Calculated properties

r2SCAN with spin–orbit coupling gives Al3Ir2Co (P4/mmm, no. 123) a MAE density of 0.086 MJ/m³ and an E_MCA of 0.041 meV per magnetic atom.
HSE06 with spin–orbit coupling gives holes in half-Heusler SnPtTi (F-43m, no. 216) a Seebeck coefficient at 900 K and a carrier concentration of 1e+18 cm⁻³ of 692 uV/K, a Seebeck coefficient at 900 K and a carrier concentration of 1e+19 cm⁻³ of 570 uV/K, a Seebeck coefficient at 900 K and a carrier concentration of 1e+20 cm⁻³ of 374 uV/K and a Seebeck coefficient at 900 K and a carrier concentration of 1e+21 cm⁻³ of 190 uV/K.
r2SCAN meta-GGA gives NbYLa (P4/nmm, no. 129) an EFG Vzz (La) of -4.64 ×10²¹ V/m², an asymmetry parameter of the electric field gradient at La of 0.00, an unsigned quadrupole coupling constant (QCC) of La of 23.1 MHz, a highest ν_NQR(La) of 4.96 MHz and an EFG Vzz (Y) of -2.74 ×10²¹ V/m².
r2SCAN+rVV10 gives Ga2Ba4O (P21/m, no. 11) a μ0M of 0.011 T and a spin polarization at EF of 0.0 %.
r2SCAN meta-GGA gives Y5Os2O12 (C2/m) an EFG Vzz (Os) of -36.7 ×10²¹ V/m², an asymmetry parameter of the electric field gradient at Os of 0.86, an unsigned quadrupole coupling constant (QCC) of Os of 763 MHz and a highest ν_NQR(Os) of 426 MHz.
r2SCAN with HSE06 band edges gives the point defect V_{O} in monoclinic MgBa2Si2O7 (site 8f at 0.2 0.16 0.77, in the growth that favours it most) (remark: further charges may be stable) a defect formation energy E^f for a mid-gap Fermi level of 0.90 eV.
r2SCAN with HSE06 band edges predicts that the point defect Fe_{Hf} in TiHfBa2O6 (P4mm, no. 99) (in the growth that favours it most) has a defect formation energy E^f for a mid-gap Fermi level of 0.11 eV.
r2SCAN+U+rVV10 gives Co2HgCl6 (C2/c, no. 15) an EFG Vzz (Hg) of 20.5 ×10²¹ V/m², an asymmetry parameter of the electric field gradient at Hg of 0.51, an unsigned quadrupole coupling constant (QCC) of Hg of 192 MHz and a highest ν_NQR(Hg) of 99.8 MHz.
r2SCAN meta-GGA predicts that garnet-type Sc2Ca3Ge3O12 (at 300 K) has a frequency ω at which the normalized cumulative κL of 100 nm grains reaches 50% of 84 1/cm and a frequency ω at which the normalized cumulative κL of 100 nm grains reaches 90% of 219 1/cm.
r2SCAN meta-GGA predicts that Ga2Ir2SrB (P4/mmm, no. 123) has an unsigned quadrupole coupling constant (QCC) of Ir of 431 MHz and a highest ν_NQR(Ir) of 215 MHz.
r2SCAN with spin–orbit coupling gives Ir3Rh3Ni (P63/m, no. 176) an orbital moment per Ni atom (M ∥ c) of 0.010 Bohr magnetons, an orbital moment per Rh atom (M ∥ c) of 0.013 Bohr magnetons, an orbital moment per Ir atom (M ∥ c) of 0.023 Bohr magnetons, a local orbital moment on Ni for spin quantisation along the a axis of -0.015 Bohr magnetons and a local orbital moment on Rh for spin quantisation along the a axis of 0.013 Bohr magnetons.
r2SCAN meta-GGA predicts that Al4PtGd2Ge2 (I4/mmm, no. 139) has an EFG Vzz (Pt) of 13.0 ×10²¹ V/m² and an asymmetry parameter of the electric field gradient at Pt of 0.06.
r2SCAN meta-GGA predicts that V5Sn (Cmmm) has a Weiss temperature θW of 126 K.
r2SCAN with HSE06 band edges predicts that the point defect F_{O} in scheelite-type NbDyO4 (in the growth that favours it most) (remark: further charges may be stable) has a defect formation energy E^f for a mid-gap Fermi level of -0.42 eV.
HSE06 with spin–orbit coupling predicts that holes in Cu2CdSnTe2S2 (Fmm2) has a Seebeck coefficient at 300 K and a carrier concentration of 1e+18 cm⁻³ of 414 uV/K, a Seebeck coefficient at 300 K and a carrier concentration of 1e+19 cm⁻³ of 230 uV/K, a Seebeck coefficient at 300 K and a carrier concentration of 1e+20 cm⁻³ of 102 uV/K and a Seebeck coefficient at 300 K and a carrier concentration of 1e+21 cm⁻³ of 58 uV/K.
HSE06 hybrid DFT predicts that Mn2AsO6 (P42/mnm) has a maximum absolute site-projected moment within Mn spheres of 3.37 Bohr magnetons.
r2SCAN with spin–orbit coupling predicts that post-perovskite Fe2O3 (Cmcm, no. 63) has a MAE density of 1.00 MJ/m³ and an E_MCA of 0.15 meV per magnetic atom. Measurements on Fe2O3 (γ, cubic) find a magnetic anisotropy constant of -0.0046 MJ/m³ (powder).
r2SCAN meta-GGA gives Al2Ca5N4 (Cmce, no. 64) a number of electrons in occupied 3p states per Al atom of 1.6, an occupied Al 3p band center relative to the Fermi level of -2.84 eV, a number of electrons in occupied 2p states per N atom of 4.7 and an occupied N 2p band center relative to the Fermi level of -2.61 eV.
r2SCAN meta-GGA gives Sr5Pd2Au (I4/mcm) an EFG Vzz (Au) of -16.2 ×10²¹ V/m² and an asymmetry parameter of the electric field gradient at Au of 0.00.
r2SCAN meta-GGA predicts that BaAuGa (P213) has an EFG Vzz (Au) of 39.4 ×10²¹ V/m² and an asymmetry parameter of the electric field gradient at Au of 0.00.
r2SCAN meta-GGA predicts that the 193Ir Mössbauer spectrum of Rb2Na2IrO4 (P21/c) has a QS(Ir) of 8.20 mm/s, an EFG Vzz (Ir) of 53.1 ×10²¹ V/m² and an asymmetry parameter of the electric field gradient at Ir of 0.11.
r2SCAN with spin–orbit coupling gives holes in PtTaTe5 (Cmcm, no. 63) (remark: The undoped crystal's own electrons and holes change the coefficient by 10 μV/K or more up to 10²¹ per cm³ at 300 K, up to 10²¹ at 600 K and up to 10²¹ at 900 K, and the second set's often at heavier doping and lower temperature too. Those values hang on the overlap, and on giving electrons and holes the same relaxation time. r2SCAN can close a real gap) a Seebeck coefficient at 900 K and a carrier concentration of 1e+18 cm⁻³ of 7 uV/K, a Seebeck coefficient at 900 K and a carrier concentration of 1e+19 cm⁻³ of 7 uV/K, a Seebeck coefficient at 900 K and a carrier concentration of 1e+20 cm⁻³ of 7 uV/K and a Seebeck coefficient at 900 K and a carrier concentration of 1e+21 cm⁻³ of 2 uV/K.
r2SCAN meta-GGA gives ScNi2BiO6 (R3, no. 146) a Curie temperature (Tc) of 116 K, a mean-field estimate of the ordering temperature of 160 K, a Weiss temperature θW of -163 K and a spin-wave bandwidth of 46 meV.
r2SCAN+U+rVV10 predicts that FrMnO2Cl3 (Pcca, no. 54) has an energy above the convex hull of 183 meV atom⁻¹ and a D_calc of 3.76 g cm⁻³.
r2SCAN with HSE06 band edges predicts that the point defect Cl_{O} in TiGeO4 (Cmmm, no. 65) (site 4h at 0.2 0 0.5, in the growth that favours it most) (remark: further charges may be stable) has a formation energy in the +1 charge state with the Fermi level at the valence band maximum of 0.22 eV.
r2SCAN meta-GGA predicts that the neutral point defect V_{Si} in ZnAg2SiO4 (Pc, no. 7) (Si-rich) has a defect formation enthalpy ΔHf of 11.45 eV.
r2SCAN+rVV10 shifted to the HSE06 gap gives C8H10FeO4 (P-1, no. 2) a direct absorption edge (α = 1 μm⁻¹) of 3.02 eV, a direct absorption edge (α = 10 μm⁻¹) of 3.02 eV, a direct absorption coefficient at 589 nm of 0.00 per μm and a theoretical maximum power conversion efficiency of a 0.5 μm thick solar cell from direct absorption of 1.8 %.
r2SCAN with spin–orbit coupling predicts that Fe2Ni6Rh (C2/m) has a local orbital moment on Fe with [1 0 −0.31] as the spin quantisation axis of 0.055 Bohr magnetons, a local orbital moment on Rh with [1 0 −0.31] as the spin quantisation axis of 0.052 Bohr magnetons, an orbital magnetic moment of iron with spins along the b axis of 0.058 Bohr magnetons and an orbital magnetic moment of rhodium with spins along the b axis of 0.052 Bohr magnetons.
r2SCAN with spin–orbit coupling gives electrons in BaCaMgBi2 (Cmc21) (remark: The undoped crystal's own electrons and holes change the coefficient by 10 μV/K or more up to 10¹⁸ per cm³ at 300 K, up to 10¹⁹ at 600 K and up to 10²⁰ at 900 K, and the second set's often at heavier doping and lower temperature too. Those values hang on the gap, and on giving electrons and holes the same relaxation time. r2SCAN usually makes a gap too narrow. HSE06 gives these bands a gap of 0.11 eV) a Seebeck coefficient at 900 K and a carrier concentration of 1e+18 cm⁻³ of -17 uV/K.
r2SCAN meta-GGA predicts that PdIrB (P21/m, no. 11) has an EFG Vzz (Ir) of -25.1 ×10²¹ V/m², an asymmetry parameter of the electric field gradient at Ir of 0.35, an unsigned quadrupole coupling constant (QCC) of Ir of 496 MHz, a highest ν_NQR(Ir) of 253 MHz and an asymmetry parameter of the electric field gradient at Pd of 0.65.
r2SCAN meta-GGA gives PtGe2 (Pnnm, no. 58) a position of the lowest plasmon resonance of 17.27 eV and a hyperbolic window width of 0.12 eV.
GW (G₀W₀@r2SCAN) gives CuNaTe (P4/nmm, no. 129) a calculated minimum direct band gap of 1.93 eV, a calculated E_gap with SO coupling of 1.77 eV and a calculated direct band gap with SOC of 1.77 eV.